DFT results

Q: What does r²SCAN + SOC give for holes in Ca2Sn in Pnma (remark: The undoped crystal's own electrons and holes change the coefficient by 10 μV/K or more up to 10¹⁹ per cm³ at 600 K and up to 10²⁰ at 900 K, and the second set's often at heavier doping and lower temperature too. Those values, of which some even have their sign reversed, hang on the gap, and on giving electrons and holes the same relaxation time. r2SCAN usually makes a gap too narrow. HSE06 gives these bands a gap of 0.37 eV)?
A: The Seebeck coefficient α for a doping density of 1e+18/cm³ at 600 K is 25 μV/K, the Seebeck coefficient α for a doping density of 1e+19/cm³ at 600 K is 272 μV/K, the Seebeck coefficient α for a doping density of 1e+20/cm³ at 600 K is 137 μV/K and the Seebeck coefficient α for a doping density of 1e+21/cm³ at 600 K is 33 μV/K.

Task: estimate the r²SCAN + SOC result for n-type carriers in layered perovskite lanthanum dititanate in P2<sub>1</sub>.
Answer: Seebeck coefficient α for a doping density of 1e+18/cm³ at 600 K -680 μV/K, Seebeck coefficient α for a doping density of 1e+19/cm³ at 600 K -483 μV/K, Seebeck coefficient α for a doping density of 1e+20/cm³ at 600 K -288 μV/K and Seebeck coefficient α for a doping density of 1e+21/cm³ at 600 K -123 μV/K

Q: What does r2SCAN give for tetragonal CdY<sub>2</sub>Ge<sub>2</sub> in P4/mbm?
A: The vibrational Helmholtz energy A<sub>vib</sub> at 50 K is 25 meV per atom, the vibrational Helmholtz energy A<sub>vib</sub> at 100 K is 20 meV per atom, the vibrational Helmholtz energy A<sub>vib</sub> at 200 K is -3 meV per atom, the vibrational Helmholtz energy A<sub>vib</sub> at 298 K is -37 meV per atom, the vibrational Helmholtz energy A<sub>vib</sub> at 600 K is -185 meV per atom and the vibrational Helmholtz energy A<sub>vib</sub> at 1000 K is -441 meV per atom.

Q: What does r²SCAN+rVV10 give for cubic Nd<sub>4</sub>Sb<sub>3</sub> in I-43d?
A: The root-mean-square displacement of Nd along one axis at 298 K is 0.095 Å and the root-mean-square displacement of Sb along one axis at 298 K is 0.091 Å.

Task: estimate the r²SCAN+rVV10 result for SbSiTe3 in R-3 (at 300 K).
Answer: median speed of heat-carrying phonons along the highest-κ direction 1.3 km/s and median heat-carrier lifetime in the most thermally conductive direction 19 ps

Task: estimate the r²SCAN + SOC result for holes in monoclinic InCa<sub>2</sub>SbO<sub>6</sub> in P2<sub>1</sub>/c (remark: The holes are so heavy that they may hop rather than move in bands, which the calculation assumes).
Answer: maximum PF/τ at 300 K 10 ×10¹⁰ W/(m K² s), maximum PF/τ at 600 K 12 ×10¹⁰ W/(m K² s) and maximum PF/τ at 900 K 12 ×10¹⁰ W/(m K² s)

Q: What does r²SCAN+rVV10 give for monoclinic BiZnCa<sub>2</sub>As in P2<sub>1</sub>/m?
A: The high-frequency edge of the phonon DOS is 287 1/cm, the ω<sub>LO</sub>,max at Γ is 287 1/cm, the phonon band centre is 132 1/cm, the Debye characteristic temperature from the first moment of the phonon spectrum is 254 K, the largest phonon band gap is 39 1/cm and the phonon zero-point energy E<sub>ZP</sub> is 24.6 meV per atom.

Task: estimate the HSE06 + SOC result for monoclinic Au<sub>2</sub>K<sub>2</sub>P<sub>2</sub>Se<sub>6</sub> in C2/m.
Answer: ratio of electrical conductivity to relaxation time along the highest-conductivity axis at 900 K without doping 0.00040 ×10¹⁸ per Ω m s, undoped σ/τ along the second-best conducting axis at 900 K 0.00014 ×10¹⁸ per Ω m s and σ<sub>3</sub>/τ (undoped, 900 K) 8.2e-05 ×10¹⁸ per Ω m s